crystal & symmetry & theory & WF [eV] \\
\hline
Ac5InTe4(310) surface & I4/m & r2SCAN+rVV10 & 2.89 \\
LaPd2Cd3(11-21) surface & P6/mmm & DFT (r2SCAN) & 3.60 \\